Within r2SCAN+D4, ordered In0.2Ga0.2Al0.6P (Imm2) is found to have a formation energy of -0.6 eV/atom.
Within HSEsol, ordered Sr0.5Ca0.5Si0.25Ge0.75N (Pm) is found to have a calculated band gap of 0.0 eV.
Within LDA, a freestanding sheet of 14H-PbI2 (P3m1) (4-layer) is found to have an ionization energy of 6.4 eV.
The neutral phosphorus vacancy (V_{P}) (next to 3 Ca and 4 Mg) in CaMg5P4 (P-3m1) (supercell size: 40 atoms) was studied in r2SCAN+D4, where its largest spin moment on one atom equals 0.056 μB.
Within MS1, the (010) surface of SrScCuTe3 (P21/m) (4.2 Å film) (remark: doubtful: it includes the strain energy of another functional's geometry) is found to have a surface energy of 0.4 J/m2.
Ir substituting for Nb (site 2 of 2) in NbSe2 (P63/mmc) (1 in 12) was studied in HSE06+D3(BJ), where its density of states within about 0.4 eV of the Fermi level equals 0.493 states/eV per atom.
A neutral interstitial copper atom (Cu_{i}) in Pb7Bi4Se13 (P-1) (supercell size: 48 atoms) was studied in HSE06, where its calculated widest gap near the Fermi level equals 0.776 eV and its calculated gap between filled and empty levels equals 0.000 eV. Experimentally, undoped Pb7Bi4Se13 (monoclinic, C2/m) has a band gap of 0.29 eV.
WC-type NbN (P-6m2) was studied in LDA, where its density of states within about 0.4 eV of the Fermi level equals 0.158 states/eV per atom.